{"compound": "HfMnCo₂B", "space_group": "P4/mbm", "method": "DFT (r2SCAN)", "calculated bandgap [eV]": 0.00}
{"compound": "RaNiI₆", "space_group": "R-3m", "method": "hybrid DFT (HSE06)", "calculated bandgap [eV]": 0.00}
{"compound": "CsNa₂TaS₄", "space_group": "Ama2", "method": "hybrid DFT (HSE06)", "calculated bandgap [eV]": 3.81}
{"compound": "PbGeTe2", "space_group": "R3m", "method": "hybrid DFT (HSE06)", "calculated bandgap [eV]": 1.11}
{"compound": "K₃Tl₇Cl₁₀", "space_group": "Cm", "method": "hybrid DFT (HSE06)", "calculated bandgap [eV]": 3.68}
{"compound": "RbAg₂SbS₄", "space_group": "I-42m", "method": "hybrid DFT (HSE06)", "calculated bandgap [eV]": 1.45}
{"compound": "Ta₂RhIrSn₂", "space_group": "Pmma", "method": "DFT (r2SCAN)", "calculated bandgap [eV]": 0.00}
{"compound": "BaPrNiO₄", "space_group": "Cmmm", "method": "DFT (r2SCAN)", "remark": "4f levels left out", "calculated bandgap [eV]": 0.93}
{"compound": "Ca₃Mn₂N₂F₄", "space_group": "Immm", "method": "hybrid DFT (HSE06)", "calculated bandgap [eV]": 1.70}
{"compound": "AgPd2Br5", "space_group": "C2/c", "method": "hybrid DFT (HSE06)", "calculated bandgap [eV]": 1.45}
{"compound": "CsTaCl6", "space_group": "Pmn21", "method": "hybrid DFT (HSE06)", "calculated bandgap [eV]": 4.06}
{"compound": "LiHgReO₄", "space_group": "F-43m", "method": "hybrid DFT (HSE06)", "calculated bandgap [eV]": 3.48}
{"compound": "RbLiMn₂Bi₂", "space_group": "P4/nmm", "method": "r²SCAN+rVV10", "calculated bandgap [eV]": 0.96}
{"compound": "CoFe₂TcO₆", "space_group": "R3", "method": "r²SCAN+U", "calculated bandgap [eV]": 1.40}
{"compound": "TlBSe₃", "space_group": "Cc", "method": "hybrid DFT (HSE06)", "calculated bandgap [eV]": 1.66}
{"compound": "BeP₂O₄F₄", "space_group": "I2₁3", "method": "hybrid DFT (HSE06)", "calculated bandgap [eV]": 8.11}
{"compound": "rocksalt VC", "space_group": "Fm-3m", "method": "DFT-PBE", "calculated bandgap [eV]": 0.00, "experiment": "band gap = 0 eV (NaCl type, a metal, no gap)"}
{"compound": "KSr₂GdTe₄", "space_group": "I4/mmm", "method": "r²SCAN+rVV10", "calculated bandgap [eV]": 1.68}
{"compound": "cotunnite-type ZrO₂", "space_group": "Pnma", "system": "start: r²SCAN", "method": "GW (G₀W₀@r²SCAN)", "calculated bandgap [eV]": 4.65, "experiment": "ZrO2 (phase not stated): band gap = 5.8 eV"}
{"compound": "BaSr₂As₂", "space_group": "Pnma", "method": "DFT (r2SCAN)", "calculated bandgap [eV]": 0.81}
{"compound": "SnCl₂F₂", "space_group": "I4/mmm", "method": "hybrid DFT (HSE06)", "calculated bandgap [eV]": 3.96}
{"compound": "Rb4LiFe2O8", "space_group": "Pmn21", "method": "r²SCAN+U", "calculated bandgap [eV]": 0.85}
{"compound": "Cs2Li4Te2Se", "space_group": "I4/mmm", "method": "G0W0 with spin-orbit coupling", "calculated bandgap [eV]": 3.78}
{"compound": "Be₂PdS₃", "space_group": "P4₂/mmc", "method": "HSEsol", "calculated bandgap [eV]": 2.48}